compound, space group, system, method, remark, result
FeZr, "Pm3̄m, #221", "neutral vacant Fe site, Zr-rich limit, 32-atom supercell", MACE-MPA-0 (machine-learned potential), -, energy of formation 0.6 eV
geikielite (MgTiO3), R-3, "Si substituting for Mg, 1 in 8", r2SCAN+D3(BJ), -, substitution energy 3.3 eV
Bi₃TeS₃, "Cm, #8", -, DFT (LDA), doubtful: it includes the strain energy of another functional's geometry, ΔH_mix relative to Bi₃Te₄ (R3̄m) and Bi₃S₄ (R3̄m) -13.45 meV/atom
Mg₂B, "P3̄m1, #164", -, DFT-r2SCAN, -, cell length a 3.142 angstrom; unit-cell parameter c 11.11 angstrom; theoretical density 2.078 g/cm3; average nearest-neighbor distance 2.465 angstrom; separation of the closest pair of atoms 1.814 angstrom
Ni₂SiGe, "P2₁, #4", -, DFT (LDA), doubtful: it includes the strain energy of another functional's geometry, ΔH_mix relative to NiSi (P213) and NiGe (P213) 22.57 meV/atom
La9CoNi2Bi3, P-3m1, -, DFT-PBEsol, doubtful: the cell and its end members may not have kept one structure, ΔH_mix relative to La₃CoBi (Pm3̄m) and La₃NiBi (Pm3̄m) -0.427 meV/atom
Al₄CuAg₂, "Imm2, #44", "neutral vacant Al site (next to 5 Ag, 3 Al and 4 Cu), 35-site supercell", DFT-r2SCAN, -, average DOS within approximately ±0.4 eV of the Fermi level 0.321 states/eV per atom
AuYSi, "P31m, #157", "Li-for-Au substitution, 1 out of 9", mBEEF, doubtful: it includes the strain energy of another functional's geometry, substitution energy 0.2 eV